Computed values

formula; space group; functional; result
hexagonal Ba3(BO3)P; P6_3/mmc, no. 194; r2SCAN meta-GGA; theoretical bandgap 1.76 eV
hexagonal LaIn2Bi2; P6_3/mmc, no. 194; r2SCAN+rVV10; magnetic moment per atom 0.00 Bohr magnetons per atom